Computed values

We ran vdW-DF-cx on ordered Sc0.5Al0.5N (R-3m) (ε_biax = +2% in the (11-20) plane, all other strains zero) and found that its lowest zone-center optical phonon frequency (negative if imaginary) is 193.6 cm^-1.
When ordered Ge0.2Si0.8C (I-4m2) is calculated with GFN1-xTB (tight binding), the lowest zone-center optical phonon frequency (negative if imaginary) is 162.3 cm^-1.
We ran PBE+D3(BJ) on γ-InSe (+1.5% uniaxial deformation along [11-20]) and found that its lowest zone-center optical phonon frequency (negative if imaginary) is 38.00 cm^-1.
When LiCdF3 (Pm-3m) is calculated with BLYP, the lowest zone-center optical phonon frequency (negative if imaginary) is -255.8 cm^-1.